Calculated properties

- short-circuited Al(111)/wurtzite Al0.67Sc0.33N(0001)/Al(111) capacitor, film thickness: 10 cation planes, alloy order: zigzag minority-cation chains, electrodes: fcc Al strained to the film, interfaces: abrupt, single domain, plane order: tail to head of P: r2SCAN+rVV10 (remark: not checked against measurements; an electrode reconstructed) average cation charge from Bader analysis in cation layer 7 2.23 e, average cation charge from Bader analysis in cation layer 8 2.23 e, average cation charge from Bader analysis in cation layer 9 2.23 e, average cation charge from Bader analysis in cation layer 10 2.06 e
- short-circuited Pt(001)/PbTiO3(001)/Pt(001) capacitor with a tetragonal P4mm film, 17 cation planes thick, ending in PbO, fcc Pt strained to fit the film, abrupt single-domain model, with Sr in place of all the outermost cations at its top interface, polarized away from the top interface, planes counted from the interface that the polarization points away from: r2SCAN+rVV10 (remark: not checked against measurements) average cation charge from Bader analysis in cation layer 7 1.43 e, average cation charge from Bader analysis in cation layer 8 2.29 e, average cation charge from Bader analysis in cation layer 9 1.43 e, average cation charge from Bader analysis in cation layer 10 2.29 e, average cation charge from Bader analysis in cation layer 11 1.43 e, average cation charge from Bader analysis in cation layer 12 2.29 e
- w-GaN(0001) parallel-plate capacitor (WSi2(110) plates, shorted, V = 0), 8 cation planes thick, tetragonal WSi2 strained to fit the film, abrupt single-domain model, planes counted from the interface that the polarization points away from: r2SCAN+rVV10 (remark: not checked against measurements; the electrode is strained by up to 6.1%; an electrode reconstructed) average cation charge from Bader analysis in cation layer 7 1.61 e, average cation charge from Bader analysis in cation layer 8 1.27 e
- short-circuited W(110)/Hf0.5Zr0.5O2(001)/W(110) capacitor with a polar Pca2_1 film, 8 cation planes thick, ordered alloy, bcc W strained to fit the film, abrupt single-domain model, polarization counted from cubic fluorite, with Nb in place of all the outermost cations and 1/2 O added for each outermost cation at its top interface, polarized away from the top interface, planes counted from the interface that the polarization points away from: r2SCAN+rVV10 (remark: not checked against measurements) average cation charge from Bader analysis in cation layer 7 2.66 e, average cation charge from Bader analysis in cation layer 8 2.28 e
- short-circuited Pt(111)/wurtzite Al0.67Sc0.33N(0001)/Pt(111) capacitor, 8 cation planes thick, ordered alloy with zigzag chains of the rarer cation, fcc Pt strained to fit the film, single domain, with 1 N added for each outermost cation at its top interface, polarized away from the top interface, planes counted from the interface that the polarization points away from: r2SCAN+rVV10 (remark: not checked against measurements; an interface reacted) average cation charge from Bader analysis in cation layer 7 2.23 e, average cation charge from Bader analysis in cation layer 8 2.19 e
- short-circuited W(110)/wurtzite Al0.67Sc0.33N(0001)/W(110) capacitor, 8 cation planes thick, ordered alloy with zigzag chains of the rarer cation, bcc W strained to fit the film, abrupt single-domain model, planes counted from the interface that the polarization points away from: r2SCAN+rVV10 (remark: not checked against measurements) average cation charge from Bader analysis in cation layer 7 2.22 e, average cation charge from Bader analysis in cation layer 8 2.08 e
- P4mm BaTiO3(001) ferroelectric capacitor with RuO2-terminated SrRuO3(001) top and bottom electrodes in short circuit, 17 cation planes thick, ending in BaO, cubic perovskite SrRuO3 strained to fit the film, abrupt single-domain model, with La in place of all the outermost cations at its top interface, polarized away from the top interface, reached by spontaneous reversal from the opposite polarity, planes counted from the interface that the polarization points away from: r2SCAN+rVV10 (remark: not checked against measurements) average cation charge from Bader analysis in cation layer 7 1.56 e, average cation charge from Bader analysis in cation layer 8 2.29 e, average cation charge from Bader analysis in cation layer 9 1.56 e, average cation charge from Bader analysis in cation layer 10 2.29 e, average cation charge from Bader analysis in cation layer 11 1.56 e, average cation charge from Bader analysis in cation layer 12 2.29 e
- short-circuited W(110)/wurtzite AlN(0001)/W(110) capacitor, 10 cation planes thick, bcc W strained to fit the film, abrupt single-domain model, planes counted from the interface that the polarization points away from: r2SCAN+rVV10 (remark: not checked against measurements) average cation charge from Bader analysis in cation layer 7 2.40 e, average cation charge from Bader analysis in cation layer 8 2.40 e, average cation charge from Bader analysis in cation layer 9 2.39 e, average cation charge from Bader analysis in cation layer 10 2.20 e
- short-circuited NiSi2(111)/wz-ZnO(0001)/NiSi2(111) heterostructure with each electrode terminated by its Si plane, 8 cation planes thick, fluorite-type NiSi2 strained to fit the film, abrupt single-domain model, planes counted from the interface that the polarization points away from: r2SCAN+rVV10 (remark: not checked against measurements) average cation charge from Bader analysis in cation layer 7 1.27 e, average cation charge from Bader analysis in cation layer 8 1.06 e
- t-BaTiO3(001) (space group P4mm) between Ru-terminated RuAl(001) electrodes in short circuit, 17 cation layers, BaO-terminated, CsCl-type RuAl strained to match the film, abrupt interfaces, single domain, layers numbered from the interface the polarization points away from: r2SCAN+rVV10 (remark: not checked against measurements; the electrode is strained by up to 5.9%) average cation charge from Bader analysis in cation layer 7 1.56 e, average cation charge from Bader analysis in cation layer 8 2.29 e, average cation charge from Bader analysis in cation layer 9 1.56 e, average cation charge from Bader analysis in cation layer 10 2.29 e, average cation charge from Bader analysis in cation layer 11 1.56 e, average cation charge from Bader analysis in cation layer 12 2.29 e
- shorted metal-ferroelectric-metal structure of Pca2_1 Hf0.5Zr0.5O2(001) with Ti-terminated TiN(111) as top and bottom electrodes, 8 cation planes thick, ordered alloy, at -1% biaxial strain, rock-salt TiN strained to fit the film, abrupt single-domain model, polarization counted from cubic fluorite, planes counted from the interface that the polarization points away from: r2SCAN+rVV10 (remark: not checked against measurements) average cation charge from Bader analysis in cation layer 7 2.65 e, average cation charge from Bader analysis in cation layer 8 1.84 e
- shorted Hf0.5Zr0.5O2 FeCAP (Pca21 phase, (001) orientation) with IrAl(110) on both sides, 8 cation planes thick, ordered alloy, CsCl-type IrAl strained to fit the film, abrupt single-domain model, polarization counted from cubic fluorite, polarized from bottom to top, with one O vacancy in the outermost layer at the top interface, one per 79 Å², neutral cell, planes counted from the interface that the polarization points away from: r2SCAN+rVV10 (remark: not checked against measurements) average cation charge from Bader analysis in cation layer 7 2.67 e, average cation charge from Bader analysis in cation layer 8 2.39 e
- a shorted capacitor of tetragonal (P4mm) KNbO3 (001) between Ag(001) electrodes, 16 cation planes thick, ending in NbO2 below and KO above, fcc Ag strained to fit the film, abrupt single-domain model, polarized toward the top interface, planes counted from the interface that the polarization points away from: r2SCAN+rVV10 (remark: not checked against measurements) average cation charge from Bader analysis in cation layer 7 2.83 e, average cation charge from Bader analysis in cation layer 8 0.83 e, average cation charge from Bader analysis in cation layer 9 2.83 e, average cation charge from Bader analysis in cation layer 10 0.83 e, average cation charge from Bader analysis in cation layer 11 2.83 e, average cation charge from Bader analysis in cation layer 12 0.83 e
- wurtzite Al0.75Sc0.25N(0001) capacitor with B-terminated TiB2(0001) electrodes under short-circuit boundary conditions, 8 cation planes thick, ordered alloy with zigzag chains of the rarer cation, AlB2-type TiB2 strained to fit the film, abrupt single-domain model, planes counted from the interface that the polarization points away from: r2SCAN+rVV10 (remark: not checked against measurements; the electrode is strained by up to 6.8%) average cation charge from Bader analysis in cation layer 7 2.26 e, average cation charge from Bader analysis in cation layer 8 2.21 e
- a shorted capacitor of wurtzite AlN (0001) between Ru(0001) electrodes, 8 cation planes thick, hcp Ru strained to fit the film, abrupt single-domain model, planes counted from the interface that the polarization points away from: r2SCAN+rVV10 (remark: not checked against measurements) average cation charge from Bader analysis in cation layer 7 2.40 e, average cation charge from Bader analysis in cation layer 8 2.28 e
- short-circuited Ir(111)/wurtzite ZnO(0001)/Ir(111) capacitor, 8-cation-layer monodomain film, abrupt interfaces, face-centered cubic iridium strained to match, polarization pointing from the first layer to the last: r2SCAN+rVV10 (remark: not checked against measurements) average cation charge from Bader analysis in cation layer 7 1.26 e, average cation charge from Bader analysis in cation layer 8 1.10 e
- a shorted capacitor of wurtzite AlN (0001) between N-ended WN(0001) electrodes, 8 cation planes thick, NiAs-type WN strained to fit the film, abrupt single-domain model, planes counted from the interface that the polarization points away from: r2SCAN+rVV10 (remark: not checked against measurements; an electrode reconstructed) average cation charge from Bader analysis in cation layer 7 2.40 e, average cation charge from Bader analysis in cation layer 8 2.41 e
- short-circuited Pd(001)/KNbO3(001)/Pd(001) capacitor with a tetragonal P4mm film, 16 cation planes thick, ending in NbO2 below and KO above, fcc Pd strained to fit the film, abrupt single-domain model, polarized toward the top interface, reached by spontaneous reversal from the opposite polarity, planes counted from the interface that the polarization points away from: r2SCAN+rVV10 (remark: not checked against measurements) average cation charge from Bader analysis in cation layer 7 2.84 e, average cation charge from Bader analysis in cation layer 8 0.83 e, average cation charge from Bader analysis in cation layer 9 2.84 e, average cation charge from Bader analysis in cation layer 10 0.83 e, average cation charge from Bader analysis in cation layer 11 2.84 e, average cation charge from Bader analysis in cation layer 12 0.83 e
- short-circuited TiC(001)/KNbO3(001)/TiC(001) heterostructure with KNbO3 in the tetragonal P4mm phase, 17 cation planes thick, ending in KO, rock-salt TiC strained to fit the film, abrupt single-domain model, planes counted from the interface that the polarization points away from: r2SCAN+rVV10 (remark: not checked against measurements; the electrode is strained by up to 8.1%) average cation charge from Bader analysis in cation layer 7 0.83 e, average cation charge from Bader analysis in cation layer 8 2.87 e, average cation charge from Bader analysis in cation layer 9 0.83 e, average cation charge from Bader analysis in cation layer 10 2.87 e, average cation charge from Bader analysis in cation layer 11 0.83 e, average cation charge from Bader analysis in cation layer 12 2.86 e
- short-circuited Pt(110)/Hf0.5Zr0.5O2(001)/Pt(110) capacitor with a polar Pca2_1 film, 8 cation planes thick, ordered alloy, fcc Pt strained to fit the film, abrupt single-domain model, polarization counted from cubic fluorite, polarized from bottom to top, with one O moved from the film's outermost layer into the electrode at the top interface, one per 79 Å², neutral cell, planes counted from the interface that the polarization points away from: r2SCAN+rVV10 (remark: not checked against measurements; the electrode is strained by up to 5.7%; an electrode reconstructed; the defect is spread over several sites) average cation charge from Bader analysis in cation layer 7 2.66 e, average cation charge from Bader analysis in cation layer 8 2.47 e
- shorted ferroelectric capacitor of (001)-oriented ZrO2 (space group Pca2_1) with LaO-terminated LaNiO3(001) electrodes, 8 cation planes thick, cubic perovskite LaNiO3 strained to fit the film, abrupt single-domain model, polarization counted from cubic fluorite, planes counted from the interface that the polarization points away from: r2SCAN+rVV10 (remark: not checked against measurements; the electrode is strained by up to 5.7%; an electrode reconstructed) average cation charge from Bader analysis in cation layer 7 2.68 e, average cation charge from Bader analysis in cation layer 8 2.66 e
- short-circuited Pd(111)/ZrO2(001)/Pd(111) capacitor with a polar Pca2_1 film, 8 cation planes thick, fcc Pd strained to fit the film, abrupt single-domain model, polarization counted from cubic fluorite, planes counted from the interface that the polarization points away from: r2SCAN+rVV10 (remark: not checked against measurements; the electrode is strained by up to 5.9%) average cation charge from Bader analysis in cation layer 7 2.68 e, average cation charge from Bader analysis in cation layer 8 2.48 e
- a shorted capacitor of polar (Pca21) Hf0.5Zr0.5O2 (001) between Ta(110) electrodes, 8 cation planes thick, ordered alloy, bcc Ta strained to fit the film, abrupt single-domain model, polarization counted from cubic fluorite, planes counted from the interface that the polarization points away from: r2SCAN+rVV10 (remark: not checked against measurements) average cation charge from Bader analysis in cation layer 7 2.66 e, average cation charge from Bader analysis in cation layer 8 2.22 e
- shorted metal-ferroelectric-metal structure of Pca2_1 HfO2(001) with N-terminated WN(0001) as top and bottom electrodes, monodomain film of 8 cation layers, abrupt interfaces, WN in the NiAs structure strained to match it, cubic fluorite as the nonpolar reference, layer 1 at the tail of the polarization vector: r2SCAN+rVV10 (remark: not checked against measurements; the electrode is strained by up to 6.7%; an electrode reconstructed) average cation charge from Bader analysis in cation layer 7 2.65 e, average cation charge from Bader analysis in cation layer 8 2.58 e